Calculated properties

At the DFT (PBEsol) level, Cu at the Ni position (site 2 of 7) in monoclinic CoNi7Ge4 (Pm, #6) (1/14 substitution) shows a substitution energy of 0.72 eV.

According to r2SCAN+SOC, Al at the B position in orthorhombic Pd2B (Pnnm, #58) (1/8 substitution) (remark: doubtful: it includes the strain energy of another functional's geometry) has a substitution energy of -0.07 eV.

At the PET-MAD-S 1.6 (machine-learned potential) level, Ga at the Si position in tetragonal YRuPdSi2 (I-4m2, #119) (1/10 substitution) shows a substitution energy of 0.58 eV.

According to SCAN+rVV10, Ga at the Nb position in monoclinic InNbO4 (P2/c, #13) (1/4 substitution) (remark: doubtful: it includes the strain energy of another functional's geometry) has a substitution energy of 7.96 eV.

According to vdW-DF2, W at the Ta position in trigonal Ti3TaIn2C2 (P3m1, #156) (1/4 substitution) (remark: doubtful: it includes the strain energy of another functional's geometry) has a substitution energy of 0.90 eV.

According to BEEF-vdW, Te substituting for As (site 1 of 2) in La5As4Sb (Immm) (1 in 12) has a substitution energy of -0.60 eV.

According to DFT (r2SCAN), Ru at the Ge position in wurtzite-derived MgGeN2 (1/8 substitution) has a substitution energy of 3.49 eV.

At the DFT (PBEsol) level, vanadium at the Mg position in rocksaline MgMoN2 (1/8 substitution) shows a substitution energy of 1.84 eV.

At the PET-OMAD-S+D3(BJ) (machine-learned potential) level, Hg substituting for Ga in MgGa2SnAs4 (I-42m) (1 in 10) shows a substitution energy of 1.13 eV.

At the hybrid DFT (HSE06) level, Ag substituting for Cu in Cu2Ga2STe3 (C2) (1 in 8) (remark: doubtful: it includes the strain energy of another functional's geometry) shows a substitution energy of 0.26 eV.

At the DFT (r2SCAN) level, Se at the P position (site 3 of 6) in orthorhombic Ga3AlP3As (Pmm2, #25) (1/12 substitution) shows a substitution energy of 0.96 eV.

According to r2SCAN+rVV10, substitutional Y in cubic Ta (Im-3m, #229) (1/32 substitution) has a substitution energy of 2.05 eV.

According to DFT-LDA, Zr at the Ga position (site 1 of 2) in 3R-GaSe (1/14 substitution) (remark: doubtful: it includes the strain energy of another functional's geometry) has a substitution energy of 0.97 eV.

At the optB88-vdW level, Nb at the Zr position in monoclinic Ti4Zr2C5 (C2/m, #12) (1/6 substitution) (remark: doubtful: it includes the strain energy of another functional's geometry) shows a substitution energy of 0.83 eV.

According to MACE-MPA-0 (machine-learned potential), Cd at the Al position in cubic Ni3CuAl4 (Im-3m, #229) (1/16 substitution) has a substitution energy of 1.50 eV.

According to MACE-MPA-0 (machine-learned potential), N at the O position (site 2 of 4) in triclinic InCuGa2O4 (P-1, #2) (1/16 substitution) has a substitution energy of 3.23 eV.

At the DFT (PBEsol) level, In at the Ag position in tetragonal Sr2YAg2 (P4/mbm, #127) (1/12 substitution) shows a substitution energy of -0.30 eV.

At the DFT (PBEsol) level, Zn at the Mg position in tetragonal MgLaSn2 (I-42m, #121) (1/8 substitution) shows a substitution energy of 0.57 eV.

At the hybrid DFT (HSE06) level, Zn at the Si position (site 2 of 2) in moganite (SiO2) (1/18 substitution) shows a substitution energy of 10.19 eV.

At the hybrid DFT (HSE06) level, Si at the Al position in hexagonal LaAlGe (P63/mmc, #194) (1/12 substitution) (remark: doubtful: it includes the strain energy of another functional's geometry) shows a substitution energy of 0.57 eV.

According to PET-MAD-S 1.6 (machine-learned potential), Y at the Ti position in L12 TiPt3 (1/8 substitution) has a substitution energy of -0.46 eV.

According to AM05, Mn at the Pd position in B2 PdAl (Pm-3m, #221) (1/16 substitution) (remark: doubtful: it includes the strain energy of another functional's geometry) has a substitution energy of 1.42 eV.

At the r2SCAN+D3(BJ) level, Cd at the Al position in rhombohedral AlBNP (R3m, #160) (1/13 substitution) (remark: doubtful) shows a substitution energy of 3.19 eV.

At the r2SCAN+D3(BJ)+SOC level, As at the Te position (site 7 of 7) in monoclinic MgHg6Te7 (Cm, #8) (1/21 substitution) (remark: doubtful: it includes the strain energy of another functional's geometry) shows a substitution energy of 0.86 eV.

According to MS-PBEl, Se at the As position in tetragonal MgHgSi2As4 (I-4, #82) (1/20 substitution) (remark: doubtful: it includes the strain energy of another functional's geometry) has a substitution energy of 0.56 eV.

At the r2SCAN+SOC level, W at the Ti position in orthorhombic TiNb6Ga (Amm2, #38) (1/4 substitution) (remark: doubtful: it includes the strain energy of another functional's geometry) shows a substitution energy of 0.48 eV.

At the DFT-LDA level, Mg at the Cu position in orthorhombic Cu2HgGeS2Te2 (Fmm2, #42) (1/8 substitution) (remark: doubtful: it includes the strain energy of another functional's geometry) shows a substitution energy of -1.22 eV.

At the hybrid DFT (HSE06) level, Si at the Sn position (site 2 of 2) in triclinic SnGe5 (P1, #1) (1/6 substitution) shows a substitution energy of -0.12 eV.

According to DFT (r2SCAN), Ag at the Zn position (site 7 of 7) in monoclinic HgZn7S7Te (Pm, #6) (1/14 substitution) has a substitution energy of 1.73 eV.

At the DFT-LDA level, In at the Tl position in rhombohedral Na2AgTlF6 (R3, #146) (1/4 substitution) shows a substitution energy of -2.87 eV.

At the DFT (PBEsol) level, Ag substituting for Ta in TaTe4 (C2/c) (1 in 6) (remark: doubtful) shows a substitution energy of 2.47 eV.

At the DFT (PBEsol) level, Ge substituting for Ga in InGaS3 (P61) (1 in 6) shows a substitution energy of 1.88 eV.